compound	symmetry	method	result
AlIr2YCa	Imm2	r²SCAN	imaginary part of the dielectric constant due to interband transitions at 3 eV 12; imaginary part of the dielectric constant due to interband transitions at 5 eV 5.7
Al3Ni2Co	P4/mmm	r²SCAN	⟨V_Bader⟩(Co) 18.3 Å^3; ⟨V_Bader⟩(Ni) 17.6 Å^3; ⟨V_Bader⟩(Al) 5.5 Å^3
Pd2Mg3Ba2	C2/m	r²SCAN	width of the energy range where the principal components of Re ε differ in sign 0.00 eV; average interband ε₂ between 800 and 2500 nm 37
Rh2Sr5	C2/c	r²SCAN	Drude plasma frequency 1.98 eV; RMS Fermi velocity 3.21 ×10⁵ m/s; product of electrical resistivity ρ and carrier mean free path λ 42.5 ×10⁻¹⁶ Ω m²; ωp,min 1.56 eV; maximum plasma frequency 2.24 eV; ρλ product along the best axis 34.6 ×10⁻¹⁶ Ω m²